DFT results

compound & space group & case & functional & remark & defect formation energy [eV] \\
\hline
C54 TiGe2 & Fddd & neutral O interstitial, 36-atom cell, Ge-rich & r²SCAN & - & -0.78 \\
NbTa$_2$C$_3$ & P$\bar{3}$m1 & neutral Nb vacancy, vs. pure elements, 24 atoms/cell & SevenNet-0 (machine-learned potential) & - & 3.20 \\
Ta$_2$ScLuO$_8$ & P2 & neutral Sc-on-Ta antisite defect (site 2 of 2), vs. pure elements, 24 atoms/cell & r²SCAN & doubtful: it includes the strain energy of another functional's geometry & 4.91 \\
BiAgK$_2$Sb$_2$ & P$\bar{4}$m2 & neutral Sb vacancy, vs. pure elements, 24 atoms/cell & PET-OMat-S (machine-learned potential) & - & 0.70 \\